Calculated properties

Compound; Space group; Theory; Energy above the hull (EAH) [meV per atom]; Cohesive energy [eV/atom]; D_calc [g/cc]; Energy of formation including the spin-orbit interaction [eV/atom]
LaC2IO6; C2/c; DFT (r2SCAN); 51; 5.64; 4.22; -1.892